DFT results

Mn at the Σ11 (113)[1-10] symmetric tilt grain boundary in fcc Rh, substituting for Rh, 1.19 solute atoms per nm²
functional: r2SCAN meta-GGA
shortest Mn-Rh distance: 2.50 Å
Bader charge of the Mn solute: 0.89 e
expansion normal to the boundary, relative to the clean one: 0.00 Å
magnetic moment of the Mn solute: 3.66 μB